Simulation summary

the reaction H2O2* → OOH* + H* on Rh(111) precovered with 1.9 (MeCp) per nm², 1.57 nm² cell; optB88-vdW//rev-vdW-DF2 (remark: the same calculation in rev-vdW-DF2 missed its lab check on clean surfaces' barriers); activation barrier from the adsorbed reactant: 0.50 eV
CH3CH2OH* → CH3CHOH* + H* on Mo(110) precovered with 1.7 C6H6/nm², 1.75 nm² cell; optB88-vdW//rev-vdW-DF2 (remark: the same calculation in rev-vdW-DF2 missed its lab check on clean surfaces' barriers); activation barrier from the adsorbed reactant: 0.69 eV; reverse activation barrier from the separately adsorbed products: 0.97 eV
the reaction AlH(CH3)2* → AlH(CH3)* + CH3* on Al/Ni-terminated NiAl(110) precovered with 1.2 iPr-dad per nm², 1.64 nm² cell, iPr-dad: 1,4-diisopropyl-1,4-diazabutadiene; optB88-vdW//rev-vdW-DF2 (remark: the same calculation in rev-vdW-DF2 missed its lab check on clean surfaces' barriers); activation barrier from the adsorbed reactant: 0.62 eV; reverse activation barrier from the separately adsorbed products: 0.13 eV; energy of the transition state relative to the gas-phase reactant: -1.26 eV
NH3* → NH2* + H* on Ru(10-15) precovered with 8.9 NH/nm², 1.35 nm² cell; r2SCAN+rVV10//rev-vdW-DF2 (remark: the same calculation in rev-vdW-DF2 missed its lab check on clean surfaces' barriers); activation barrier from the adsorbed reactant: 1.35 eV; reverse activation barrier from the separately adsorbed products: 1.68 eV; energy of the transition state relative to the gas-phase reactant: 0.31 eV; energy of the transition state less that on the clean surface, both relative to the gas: 0.93 eV
scission of surface-bound CHC(C)O into surface-bound CCO and CH on the Al/Ru termination of RuAl(110); RPBE//rev-vdW-DF2; activation barrier from the adsorbed reactant: 0.15 eV
scission of surface-bound Hf(NH3)Br3 into surface-bound HfBr3 and NH3 on the Hf/N termination of HfN(100); RPBE//rev-vdW-DF2; activation barrier from the adsorbed reactant: 0.81 eV
elementary step Ir(1,3-cyclohexadiene)* → Ir(cyclo[CH2CHCHCHCHCH])* + H* over Ir(211), chd: 1,3-cyclohexadiene; optB88-vdW//rev-vdW-DF2 (remark: the same calculation in rev-vdW-DF2 missed its lab check; the barrier may be far too high, as the path may not begin at the reactant's lowest pose); activation barrier from the adsorbed reactant: 0.45 eV
CH3N* → CH3* + N* step on the (101) face of Al/Cu-terminated θ-CuAl2; RPBE//rev-vdW-DF2; activation barrier from the adsorbed reactant: 2.20 eV